Calculated properties

| Crystal | Case | Method | Remark | Share of the named motion in the band [%] |
|---|---|---|---|---|
| bare α-quartz SiO2(0001), closed by siloxane bridges | band of the rock of CH3 bonded to Si (the highest in wavenumber of 3 such; 3 modes per cell) at the reacting site after the step SiMe3(NMe2) → SiMe3* + NMe2*, 1.4 nm² cell | r2SCAN+rVV10 | the product may have lower forms | 73 |